| Crystal | Theory | d_min(C–W), adsorbate C to surface W [Å] | d_C–O of the adsorbed species [Å] | d_O–H of the adsorbed species [Å] |
|---|---|---|---|---|
| COH adsorbed on W(110) | rev-vdW-DF2 | 2.10 | 1.37 | 0.98 |